Simulation summary

Ga2Al2NP3 (Cm), (010) surface, 7.3 Å film by PET-OMAD-S+D3(BJ) (machine-learned potential) => surface formation energy 1.14 J m⁻²
Al5PAsSb3 (Imm2), (010) surface, 6.3 Å film by DFT (r2SCAN) (remark: doubtful: the gap is so narrow that the bands may be crossed or inverted) => calculated minimum direct energy gap 0.589 eV
HfGeO4 (P-421m), Sb substituting for Ge, 1 in 4 by rev-vdW-DF2 (remark: doubtful: it includes the strain energy of another functional's geometry) => substitutional energy 2.10 eV
Ga2 In1 Se2 Te1 (P1, No. 1), I replacing Se (site 4 of 4), sublattice concentration 1/12 by HSE06+D3(BJ) => calculated largest E$_{g}$ near the Fermi energy 1.154 eV, calculated gap between the highest occupied and lowest unoccupied levels 0.000 eV